Computed values

Within SG4, neutral V$_\text{Sn}$ (site 5 of 6) in Sn$_{3}$Ge$_{3}$Si [No. 8] (calculated in a cell of 42 atoms) is found to have an electronic density of states near the Fermi level (within about 0.4 eV) of 0.206 states/eV per atom.

Within r²SCAN, Y$_{2}$Ag$_{2}$Ga$_{3}$ [No. 12] is found to have an electronic density of states near the Fermi level (within about 0.4 eV) of 0.426 states/eV per atom, a G$_{H}$ of 44.77 GPa, a Young's modulus E in the Hill approximation of 114.2 GPa, a Hill-averaged Poisson ratio of 0.275, a longitudinal sound speed in the polycrystalline material of 4.504 km/s and a polycrystalline transverse sound velocity of 2.509 km/s.

Within HSE06, neutral Va$_\text{Ta}$ (site 2 of 3) in Ta$_{3}$TiVC$_{5}$ [No. 160] (calculated in a cell of 40 atoms) (remark: doubtful: the cells may differ in a second way, such as a distortion that only some of them made, so their differences needn't come from the stated change) is found to have an electronic density of states near the Fermi level (within about 0.4 eV) of 0.242 states/eV per atom.

Within vdW-DF2, Hg$_\text{Ga}$ in Ti$_{3}$Ga$_{2}$O [No. 213] (1 out of 8) is found to have an electronic density of states near the Fermi level (within about 0.4 eV) of 0.571 states/eV per atom.

Cl$_\text{Se}$ (next to 3 Pt) in SnPt$_{2}$S$_{2}$Se$_{4}$ [No. 12] (1 out of 12) was studied in rVV10, where its electronic density of states near the Fermi level (within about 0.4 eV) equals 0.275 states/eV per atom.

Within PBEsol, Al$_{5}$GaP$_{2}$As$_{4}$ [No. 5] is found to have an electronic density of states near the Fermi level (within about 0.4 eV) of 0.385 states/eV per atom, a G$_{H}$ of 35.85 GPa, a Young's modulus E in the Hill approximation of 95.28 GPa, an alloy formation enthalpy from the Immm parent compounds Al$_{3}$PAs$_{2}$ and Ga$_{3}$PAs$_{2}$ of 6.366 meV per atom, a Hill-averaged Poisson ratio of 0.329 and a longitudinal sound speed in the polycrystalline material of 5.597 km/s.

Within HSE06, Fe$_{5}$Sn [No. 164] is found to have an electronic density of states near the Fermi level (within about 0.4 eV) of 0.264 states/eV per atom, a spin polarization near the Fermi level of -17.41 % and a largest local magnetic moment (spin contribution) of 3.042 Bohr magnetons.

Within r²SCAN, TaCoGe [No. 62] is found to have an electronic density of states near the Fermi level (within about 0.4 eV) of 0.471 states/eV per atom.

Sr$_{2}$WAgO$_{6}$ [No. 12] was studied in HSE06 (remark: doubtful: a missing or small moment may come from starting with too little spin, or none), where its electronic density of states near the Fermi level (within about 0.4 eV) equals 0.198 states/eV per atom.

Within HSE06, Zn$_\text{Mg}$ in Ba$_{2}$MgPtO$_{6}$ [No. 225] (1 out of 4) (remark: doubtful: the cells may be in different spin or electronic states, so their differences needn't come from the stated change) is found to have an electronic density of states near the Fermi level (within about 0.4 eV) of 0.504 states/eV per atom.

In$_\text{Ge}$ in TaNb$_{2}$Ge$_{2}$ [No. 127] (1 out of 12) was studied in r²SCAN, where its electronic density of states near the Fermi level (within about 0.4 eV) equals 0.490 states/eV per atom.

Within r²SCAN, Cu$_\text{Ni}$ (site 1 of 8) in MnFe$_{3}$Co$_{4}$Ni$_{8}$ [No. 25] (12.5% Cu substitution) is found to have an electronic density of states near the Fermi level (within about 0.4 eV) of 0.607 states/eV per atom, a spin polarization near the Fermi level of -52.69 %, a total spin moment per cell of 23.37 Bohr magnetons and a largest local magnetic moment (spin contribution) of 3.553 Bohr magnetons.